We ran HSE06 with spin-orbit coupling where it matters, at 300 K on TlY3O6 (Ia-3, cubic) (carriers: electrons) and found that its conduction-band DOS effective mass from HSE06 is 0.36 m_e.
We ran HSE06 with spin-orbit coupling where it matters, at 300 K on MgZrN2 (I41/amd) and found that its conduction-band DOS effective mass from HSE06 is 0.38 m_e.
When Pb6SnO8 (F-43m, cubic) is calculated with HSE06 with spin-orbit coupling where it matters, at 300 K, the conduction-band DOS effective mass from HSE06 is 2.13 m_e.
We ran HSE06 with spin-orbit coupling where it matters, at 300 K on Zn2Ga2O5 (R3m) and found that its conduction-band DOS effective mass from HSE06 is 0.26 m_e.